{"formula": "Y at a Hf site in the (110) twin boundary of the monoclinic HfO₂ polymorph", "case": "charge state -1, single solute atom in a 1.15 nm² boundary cell", "xc": "DD-PBE0", "remark": "not checked against measurements; no finite-size charge correction", "E_seg,min (from a substitutional site in bulk HfO₂, negative if bound) [eV]": -0.44}